{"formula": "Sc3Rh", "sg": "Immm", "xc": "r²SCAN", "absorption of a small sphere in water (400 to 700 nm) [μm²/μm³]": 20, "absorption of a small sphere in water (700 to 1350 nm) [μm²/μm³]": 6.3}
{"formula": "MgPdAu₆", "sg": "P-6m2, hexagonal", "xc": "r²SCAN", "absorption of a small sphere in water (400 to 700 nm) [μm²/μm³]": 25, "absorption of a small sphere in water (700 to 1350 nm) [μm²/μm³]": 3.8}
{"formula": "Y₂IrCuC", "sg": "P4/mmm, tetragonal", "xc": "r²SCAN", "absorption of a small sphere in water (400 to 700 nm) [μm²/μm³]": 17, "absorption of a small sphere in water (700 to 1350 nm) [μm²/μm³]": 8.0}
{"formula": "ScPd₂In₂", "sg": "P-3m1, trigonal", "xc": "r²SCAN", "absorption of a small sphere in water (400 to 700 nm) [μm²/μm³]": 14, "absorption of a small sphere in water (700 to 1350 nm) [μm²/μm³]": 6.0}
{"formula": "YPt4Cu", "sg": "F-43m", "xc": "r²SCAN", "absorption of a small sphere in water (400 to 700 nm) [μm²/μm³]": 13, "absorption of a small sphere in water (700 to 1350 nm) [μm²/μm³]": 4.8}
{"formula": "ZrPt₆In", "sg": "P4/mmm, tetragonal", "xc": "r²SCAN", "absorption of a small sphere in water (400 to 700 nm) [μm²/μm³]": 9.2, "absorption of a small sphere in water (700 to 1350 nm) [μm²/μm³]": 2.8}
{"formula": "Sc₄IrPd₂Sn", "sg": "R-3m, rhombohedral", "xc": "r²SCAN", "absorption of a small sphere in water (400 to 700 nm) [μm²/μm³]": 20, "absorption of a small sphere in water (700 to 1350 nm) [μm²/μm³]": 6.6}
{"formula": "Y₄Ni₄Bi₃Sb₅", "sg": "P-4m2, tetragonal", "xc": "r²SCAN", "absorption of a small sphere in water (400 to 700 nm) [μm²/μm³]": 19, "absorption of a small sphere in water (700 to 1350 nm) [μm²/μm³]": 6.1}